We ran r²SCAN+SOC on Sn4La3 in No. 63 (-2.25% uniaxial strain parallel to [010]) and found that its calculated E_g is 0.00 eV.
We ran DFT-LDA on Cd2YGe2 in No. 164 and found that its calculated E_g is 0.00 eV.
We ran GGA-PBE on NbLi2AsO6 in No. 146 and found that its calculated E_g is 2.57 eV.
We ran GGA-PBE on Ti2SnPb3O9 in No. 25 (+3.6% (010) biaxial strain, out-of-plane dimension fixed) and found that its calculated E_g is 1.81 eV.
We ran r²SCAN on CrV4N5 in No. 87 (using the Ti4CrN5 cell parameters) and found that its calculated E_g is 0.00 eV.
When Ge2Sc2SeTe4 in No. 8 is calculated with r²SCAN+rVV10, the calculated E_g is 0.68 eV.
When Na2ClI in No. 166 is calculated with HSE06@PBE, the calculated E_g is 4.21 eV.
When TaNiAgZn in P4mm (at 8 GPa) is calculated with GGA-PBEsol, the calculated E_g is 0.00 eV.